When the reaction O-H* + MoCl5 → O-MoCl4* + HCl at a full inhibitor layer of methanethiol (bound by MeSH + OH* → CH3S* + H2O; 4.5 per nm²) on amorphous Al$_{2}$O$_{3}$ with 7.2 OH/nm² (lateral cell area 1.11 nm², under 10 Pa of gas) is calculated with transition-state theory on r²SCAN+rVV10 (remark: not checked against measurements; one patch of a glass that a learned potential made; the slab has a lower form; with estimated vibrations), the log10 of the forward prefactor in s⁻¹ at 400 °C, with the adsorbed state as the initial state is 13.2 and the log10 of the rate constant from the adsorbed state in s⁻¹ at 400 °C is -2.8.